trigonal K6OSeS (space group P3m1, no. 156) ((1+1) SL) was studied in mTASK, where its median energy of the optical transitions equals 10.21 eV.
Within HSEsol, tetragonal TiGeO4 (space group P-421m, no. 113) ((2+2) SL) is found to have a median energy of the optical transitions of 8.473 eV.
scheelite hafnium germanate was studied in TASK, where its median energy of the optical transitions equals 11.32 eV.
Within mBEEF, SrZnPF (space group P4/nmm) is found to have a median energy of the optical transitions of 5.115 eV.
orthorhombic Ag4Si2TeSSe4 (space group Pmc21, no. 26) ((2+2) SL) was studied in mBEEF, where its median energy of the optical transitions equals 4.866 eV.
tetragonal barium titanate was studied in MS2 (remark: doubtful), where its median energy of the optical transitions equals 6.152 eV.
Within DFT (r2SCAN), CsScCdS3 (space group Cmcm) is found to have a median energy of the optical transitions of 5.817 eV.
Within GW (G0W0@HSE06), orthorhombic GeSeS (space group Pmmn, no. 59) ((4+4) SL) is found to have a median energy of the optical transitions of 7.027 eV.
Within DFT (PBEsol), tetragonal SnGeSe4 (space group I-4, no. 82) ((1+1) SL) is found to have a median energy of the optical transitions of 4.161 eV.
tetragonal tin diselenide (space group I-42d, no. 122) was studied in PBEsol+D3(BJ) (remark: doubtful: it relaxed to a cell whose proportions differ from the given one's by over 8%), where its median energy of the optical transitions equals 3.701 eV.
monoclinic Mg2SnGeO6 (space group C2/m, no. 12) ((1+1) SL) was studied in hybrid DFT (HSE06), where its median energy of the optical transitions equals 11.84 eV.
Within DFT (r2SCAN), tetragonal Rb2CuAuC4 (space group P4/mmm, no. 123) ((3+3) SL) is found to have a median energy of the optical transitions of 4.895 eV.
lithium niobate-type zinc metagermanate was studied in LAK, where its median energy of the optical transitions equals 10.57 eV.
Within DFT (r2SCAN), triclinic ScGaInAlN4 (space group P1, no. 1) ((2+2) SL) is found to have a median energy of the optical transitions of 6.827 eV.
Ca2ZnCdP2 (space group Cm) (1 + 1 superlattice) was studied in HSE12, where its median energy of the optical transitions equals 4.242 eV.
Within r2SCAN+rVV10, rhombohedral molybdenum dioxide (space group R3m, no. 160) is found to have a median energy of the optical transitions of 4.278 eV.
Within hybrid DFT (HSE06), tetragonal sodium niobate (space group P4mm, no. 99) is found to have a median energy of the optical transitions of 7.930 eV.
Within hybrid DFT (HSE06), monoclinic Cu4Ge2TeSSe4 (space group Cm, no. 8) ((2+2) SL) is found to have a median energy of the optical transitions of 3.680 eV.
tetragonal Sr2MgZnP2F2 (space group P-4m2, no. 115) ((1+1) SL) was studied in hybrid DFT (HSE06), where its median energy of the optical transitions equals 5.516 eV.
Within DFT (PBEsol), AlSb (space group P42/mnm) is found to have a median energy of the optical transitions of 3.462 eV.
orthorhombic Mg3ZnSe2S2 (space group Cmm2, no. 35) ((1+1) SL) was studied in GW (G0W0@PBEsol), where its median energy of the optical transitions equals 7.793 eV.
tetragonal RbCuC2 (space group P42/mmc, no. 131) was studied in mBJ, where its median energy of the optical transitions equals 5.508 eV.
Within HLE16, monoclinic PbSeS (space group P2/m, no. 10) ((1+1) SL) is found to have a median energy of the optical transitions of 4.466 eV.
Within DD-RSH-CAM, trigonal K2ScInO4 (space group P-3m1, no. 164) ((1+1) SL) is found to have a median energy of the optical transitions of 11.35 eV.